DFT results

Ba4Pd4Te3Se (Imm2) by SevenNet-0 (machine-learned potential) -> shear modulus (VRH average) 17.37 GPa, Hill-averaged Young's modulus 47.08 GPa, ω_max(Γ) of the simulation cell 133.6 cm-1, enthalpy of mixing ΔH_mix from the P63/mmc end members BaPdTe and BaPdSe 4.470 meV/atom, VRH Poisson's ratio 0.355, longitudinal wave speed cL in a polycrystal 3.376 km/s
GeRu (Pm-3m) by PBEsol -> shear modulus (VRH average) 83.13 GPa, Hill-averaged Young's modulus 223.4 GPa, C11 438.9 GPa, C12 138.6 GPa, C44 54.72 GPa, VRH Poisson's ratio 0.344
hexagonal Li3P (P63/mmc) by PET-OMAD-S (machine-learned potential) -> shear modulus (VRH average) 34.18 GPa, Hill-averaged Young's modulus 79.71 GPa, C11 98.85 GPa, C12 21.87 GPa, C13 1.82 GPa, C33 109.7 GPa
Ge2LaSiTi (I-4m2) by PET-OMat-S (machine-learned potential) -> shear modulus (VRH average) 47.12 GPa, Hill-averaged Young's modulus 118.9 GPa, C11 147.2 GPa, C12 65.21 GPa, C13 57.61 GPa, C33 106.4 GPa
Mo5Pt2Ti (P-4m2) by PET-OMat-S (machine-learned potential) -> shear modulus (VRH average) 71.77 GPa, Hill-averaged Young's modulus 195.3 GPa, C11 376.1 GPa, C12 170.4 GPa, C13 157.6 GPa, C33 373.4 GPa
AgSnY (F-43m) by PET-OMat-S (machine-learned potential) -> shear modulus (VRH average) 32.33 GPa, Hill-averaged Young's modulus 83.72 GPa, C11 102.0 GPa, C12 51.03 GPa, C44 37.88 GPa, VRH Poisson's ratio 0.295
MoN4TaW2 (Amm2) by PET-MAD-S 1.6 (machine-learned potential) -> shear modulus (VRH average) 126.3 GPa, Hill-averaged Young's modulus 331.5 GPa, VRH Poisson's ratio 0.313, longitudinal wave speed cL in a polycrystal 5.726 km/s, polycrystalline transverse sound velocity 2.990 km/s, ΘD (elastic) 457.8 K
CaO5Zn4 (I4/mmm) by MACE-MPA-0 (machine-learned potential) -> shear modulus (VRH average) 61.58 GPa, Hill-averaged Young's modulus 161.1 GPa, C11 209.6 GPa, C12 73.02 GPa, C13 116.9 GPa, C33 250.8 GPa
AlGa3PSb3 (Amm2) by PBEsol -> shear modulus (VRH average) 32.08 GPa, Hill-averaged Young's modulus 80.90 GPa, VRH Poisson's ratio 0.261, HV (empirical estimate) 4.844 GPa, longitudinal wave speed cL in a polycrystal 4.476 km/s, polycrystalline transverse sound velocity 2.545 km/s
AlGa2Zr (P4/mmm) by SevenNet-l3i5 (machine-learned potential) -> shear modulus (VRH average) 14.50 GPa, Hill-averaged Young's modulus 41.44 GPa, C11 115.8 GPa, C12 80.27 GPa, C13 86.73 GPa, C33 135.3 GPa
Mg3SeTe4Zn2 (R3m) by PET-OMAD-S (machine-learned potential) -> shear modulus (VRH average) 14.78 GPa, Hill-averaged Young's modulus 39.53 GPa, C11 61.85 GPa, C12 29.30 GPa, C13 26.95 GPa, C33 74.59 GPa
CsRbPdH4 (Pmmm) by N12 -> shear modulus (VRH average) 7.66 GPa, Hill-averaged Young's modulus 19.08 GPa, VRH Poisson's ratio 0.246, longitudinal wave speed cL in a polycrystal 2.569 km/s, polycrystalline transverse sound velocity 1.491 km/s